{"formula": "CaRhCoP2", "sg": "I-4m2, tetragonal", "xc": "PET-OMat-S (machine-learned potential)", "min. optical phonon freq. at Γ (imag. as negative) [cm-1]": 135.4}